{"compound": "one additional F atom incorporated in an amorphous Ru72B28 matrix", "system": "in one cell, at the most stable site, with nearby atoms Ru 2.11, Ru 2.13, Ru 2.25, Ru 2.57 Å away, without zero-point energy", "method": "DFT (r2SCAN)", "remark": "not checked against measurements; a most stable site has a host atom moved to another place, and a lower one may have been missed; a learned potential made the glass", "solution energy E_sol at the lowest-energy site (per atom, referenced to F2 gas) [eV]": -1.07}
{"compound": "InGaZnO4 in the amorphous state", "system": "Ga atom (bonded to 4 O; 2.71 Å from the defect) at an O vacancy (charge +2; the missing O was bonded to 1 In and 2 Zn; nearest metals Zn at 2.0 Å, In at 2.2 Å, Zn at 2.4 Å, Ga at 2.7 Å and Ga at 2.7 Å)", "method": "DFT (r2SCAN)", "remark": "not checked against measurements; a learned potential made the glass; without the cell's charged background, about 0.2 eV higher per unit of positive charge; with the core hole its sign may differ", "initial-state Ga 1s core-level binding energy shift relative to the Ga average in the defect-free film [eV]": 0.30, "ΔE_B(Ga 1s, initial state) with respect to the same site in the defect-free cell [eV]": 0.17}